Simulation summary

Rb2K2RuO4 (rubidium potassium ruthenium oxide) in #12 by HSE06 hybrid DFT → computed band gap 2.10 eV
C2H6N8O4 in #2 by HSE06 hybrid DFT → computed band gap 3.86 eV
YAgSn intermetallic in #129 by HSE06 hybrid DFT → computed band gap 0.00 eV
MgZnO2 (magnesium zinc oxide) in #122 by HSE06 hybrid DFT → computed band gap 3.75 eV [experimental value: Mg0.5Zn0.5O (alloy): band gap 4.5 eV (film, metastable solid solution)]
NaYb2TaO6 (sodium ytterbium tantalum oxide) in #31 by r2SCAN meta-GGA → computed band gap 0.77 eV
Cs2I4O11 in P21/c by HSE06 hybrid DFT → computed band gap 4.33 eV
TlCuS2O8 in #147 by HSE06 hybrid DFT → computed band gap 1.26 eV
Fr4AmO4 (francium americium oxide) in #12 by HSE06 hybrid DFT → computed band gap 1.71 eV
K2Pu2F7 (potassium plutonium fluoride) in #65 by r2SCAN meta-GGA → computed band gap 0.00 eV
Mn3FeSn2P6O24 in #1 by HSE06 hybrid DFT → computed band gap 1.45 eV
NbCoAu intermetallic in #63 by r2SCAN meta-GGA → computed band gap 0.00 eV
AuSb3S in #11 by r²SCAN+rVV10 → computed band gap 0.00 eV
BaCo(PO4)F in P212121 by HSE06 hybrid DFT → computed band gap 4.84 eV
C14H13ClO4 in #2 by HSE06 hybrid DFT → computed band gap 3.80 eV
InZrCl5 (indium zirconium chloride) in #15 by r²SCAN+rVV10 → computed band gap 2.24 eV
CrHfF6 in I4/mmm by r²SCAN+U → computed band gap 1.79 eV
C18H16N4O2S in #1 by HSE06 hybrid DFT → computed band gap 3.98 eV
C12H8F2OS in #2 by HSE06 hybrid DFT → computed band gap 3.77 eV
AcNaOSe in #129 by r2SCAN meta-GGA → computed band gap 3.15 eV
AgTi4S8 (silver titanium sulfide) in #166 by r2SCAN meta-GGA → computed band gap 0.00 eV
Cu2AlCl6 (copper aluminum chloride) in #72 by r²SCAN+rVV10 → computed band gap 0.00 eV
Na3Tb2BiS6 (sodium terbium bismuth sulfide) in #12 by r2SCAN meta-GGA (remark: 4f levels left out) → computed band gap 3.03 eV
ZrHfN2I2 in #25 by HSE06 hybrid DFT → computed band gap 2.38 eV
CsRb2Au3Sb2 in R-3m by HSE06 hybrid DFT → computed band gap 1.51 eV